intermetallic Ag₃Al₅ (No. 35); EAM (force field); Hill shear modulus: 28.70 GPa; VRH Young's modulus: 78.78 GPa; polycrystalline Poisson's ratio ν (Hill average): 0.373; polycrystalline P-wave velocity: 4.976 km/s; polycrystalline transverse sound velocity: 2.243 km/s; Debye temperature (elastic): 294.7 K
beta-zirconium monosilicide, +2.4% uniaxial strain parallel to [010]; PET-OMat-S (machine-learned potential); strain energy: 8.722 meV/atom; axial stress under uniaxial loading (tensile positive): 6.413 GPa
bismuthinite (bismuth sulphide) (No. 62), -1.6% uniaxial strain parallel to [001]; PET-OMat-S+D3(BJ) (machine-learned potential); lowest zone-centre optic mode frequency (negative when imaginary): 35.85 cm^-1
LiCa₂NS (No. 123); HLE17; calculated Eg: 1.8 eV
HfTeHBr (No. 8); HSE06+D3; calculated Eg: 2.2 eV
intermetallic Ag₃Au₂Zn (No. 123), at the lattice parameters of Mg₃Au₂Zn; LDA (VWN); electronic density of states near the Fermi level (within about 0.2 eV): 0.274 states/eV per atom
CdPb₃Se₃Te (No. 160); DFT-LDA; C13: 17.40 GPa; C33: 23.49 GPa; C44: 13.43 GPa; polycrystalline Poisson's ratio ν (Hill average): 0.353; polycrystalline P-wave velocity: 2.369 km/s; polycrystalline transverse sound velocity: 1.128 km/s
In7AlP8 (R3m), on the lattice of In7AlAs8; PBE0-1/3; calculated Eg: 2.0 eV
intermetallic RuIr₂Zn₆Pd₃ (No. 65); PET-MAD-S 1.6 (machine-learned potential); V/N: 14 Å³ per atom
intermetallic CaBi₂ (No. 63); AM05 (remark: doubtful: it includes the strain energy of another functional's geometry); heat of formation: -0.6 eV/atom
Co4As2P2SeS3 (P1); PBE0-1/3; Hill shear modulus: 132.9 GPa; VRH Young's modulus: 304.8 GPa; highest Γ-point phonon frequency of the simulation cell: 487.6 cm^-1; energy of mixing ΔE_mix (reference states: Co₄P₄SeS₃ and Co₄As₄SeS₃, both in space group R3): 4.056 meV/atom; polycrystalline Poisson's ratio ν (Hill average): 0.147; polycrystalline P-wave velocity: 7.213 km/s
GdZnAsO (No. 166); SevenNet-0 (machine-learned potential); heat of formation: -1.8 eV/atom
lead hafnium oxide (No. 160), -0.75% (0001) biaxial strain; DFT (PBEsol); strain energy: 1.511 meV/atom; average in-plane stress (tensile positive): -2.174 GPa
Heusler ScCu2In (Fm-3m); HSE06 hybrid DFT; lowest zone-centre optic mode frequency (negative when imaginary): 119.1 cm^-1
intermetallic ScZn₃ (No. 194); MS2 (remark: doubtful: it includes the strain energy of another functional's geometry); heat of formation: -0.3 eV/atom
titanium hafnium antimonide (Ti₂HfSb) (No. 123); r2SCAN meta-GGA; heat of formation: -0.4 eV/atom
Na2LiPSe4 (I-4); rMGGAC; calculated min. direct gap: 2.231 eV
Ga₂B₂As₃Sb (No. 160); DFT (PBEsol); lowest zone-centre optic mode frequency (negative when imaginary): 51.94 cm^-1
Cu2ZnSiS4 (Pc), +2% uniaxial strain along [100], other dimensions held; r2SCAN meta-GGA; lowest zone-centre optic mode frequency (negative when imaginary): 70.59 cm^-1; average ε∞: 6.729; zero-frequency electronic refractive index (directional average): 2.594
Na₂LaBiTe₂S₂ (No. 10); HSE06 hybrid DFT; me*: 0.24 m₀
cesium telluride (Cs₂Te₅) (No. 12); AM05; me*: 0.28 m₀
lanthanum palladium phosphide (LaPdP) (No. 194); DFT (PBEsol); calculated Eg: 0.0 eV
Mn2CoAl (F-43m), +1.5% shear strain between [110] and [001]; WC (remark: doubtful: the run may have ended in a false, metastable or unconverged electronic or spin state); largest local magnetic moment (spin contribution): 3.202 μB
Rb2I2BrCl3 (R3m); DFT (PBEsol); V/N: 34 Å³ per atom
sodium dititanate (No. 12); r2SCAN meta-GGA; lowest zone-centre optic mode frequency (negative when imaginary): -53.27 cm^-1; average ε∞: 3.442; zero-frequency electronic refractive index (directional average): 1.855
lanthanum germanide (LaGe₅) (No. 71), (100)-plane biaxial strain: +2.25%, cell clamped out of plane; PET-OMat-S (machine-learned potential) (remark: without LO-TO splitting); highest-frequency Γ mode without LO–TO splitting: 196 cm^-1
cesium rubidium thallium chloride (CsRb₂TlCl₆) (No. 146); r2SCAN meta-GGA (remark: without LO-TO splitting); highest-frequency Γ mode without LO–TO splitting: 247 cm^-1
CaLaZn (I4mm); HSE06 hybrid DFT; calculated Eg: 0.0 eV
intermetallic TaPt₅ (No. 65), at a pressure of 4 GPa; EAM (force field); lowest zone-centre optic mode frequency (negative when imaginary): 85.49 cm^-1
Li6S2Se (I4/mmm); optB88-vdW; calculated Eg: 3.4 eV
GaAl₂BAs₄ (No. 156); TPSS (remark: doubtful: the gap is so narrow that the bands may be crossed or inverted); calculated Eg: 0.1 eV
K4Na2Li2Te3Se (Fmm2); r2SCAN meta-GGA; heat of formation: -1.2 eV/atom